First-principles data

Q: What does r²SCAN+rVV10 give for Rb6CdBr8F32 (P422)?
A: The calculated electronic band gap is 3.52 eV.

Task: estimate the DD-r²SCANH with spin-orbit coupling result for RbCaSb (P4/nmm).
Answer: calculated electronic band gap 2.83 eV

Task: estimate the HSE result for PbZn2PI3 (Pm).
Answer: calculated electronic band gap 2.22 eV

Q: What does HSE give for NaLaSe2 (R-3m)?
A: The calculated electronic band gap is 2.89 eV.